DFT results

Compound & Symmetry & System & Functional & Result \\
\hline
CaGaN & P4/nmm & +1.6% biaxial strain in the (001) plane & GGA-PBEsol & N(E) within ~0.2 eV of EF 0.147 states/eV per atom; strain energy 3.957 meV per atom; avg. in-plane stress (+ = tension) 2.581 GPa \\
CoFeNi & P3m1 & - & optB88-vdW & N(E) within ~0.2 eV of EF 1.239 states/eV per atom; mean carrier speed at the Fermi energy 2.436 10⁵ m/s; degree of spin polarisation around EF -64.15 %; maximum local spin moment 2.452 μB \\
MnCo4Ni3 & P-4m2, #115 & +0.8% equibiaxial strain in (100) & GGA-PBEsol & N(E) within ~0.2 eV of EF 1.178 states/eV per atom; degree of spin polarisation around EF -32.08 %; maximum local spin moment 2.719 μB; strain energy 0.922 meV per atom; avg. in-plane stress (+ = tension) 1.876 GPa \\
hcp Y & P63/mmc & - & r²SCAN & N(E) within ~0.2 eV of EF 1.874 states/eV per atom; mean carrier speed at the Fermi energy 2.782 10⁵ m/s \\
AuCuAl & P3m1, #156 & at a pressure of 9 GPa & rev-vdW-DF2 & N(E) within ~0.2 eV of EF 0.292 states/eV per atom; mean carrier speed at the Fermi energy 8.927 10⁵ m/s \\
TaMo3C4 & Pm-3m, #221 & - & GGA-PBE & N(E) within ~0.2 eV of EF 0.555 states/eV per atom; Hill shear modulus 171.2 GPa; Hill-averaged Young's modulus 438.3 GPa; c11 663.0 GPa; c12 166.4 GPa; c44 133.0 GPa \\
HfSnSe4 & P-4m2, #115 & at a pressure of 0.5 GPa & GGA-PBEsol & N(E) within ~0.2 eV of EF 0.201 states/eV per atom \\
LaPt2GeSi & Pmm2, #25 & - & BLYP & N(E) within ~0.2 eV of EF 0.533 states/eV per atom \\